Computed values

[spin-polarised G0W0 from r2SCAN] CuF2 (Pnnm), start: r²SCAN: E(lowest empty d) − E_CBM (G0W0, r2SCAN starting point) = 0.00 eV
[hybrid DFT (HSE06)] SnZnN2 (Pmc2_1): theoretical band gap = 1.30 eV
[DFT-PBEsol] ScMgHfNb2Al5 (R-3m): shear elastic modulus = 79 GPa, E = 192 GPa
[DFT (r2SCAN)] AlAuY2(111) slab (Fm-3m): workfunction = 3.14 eV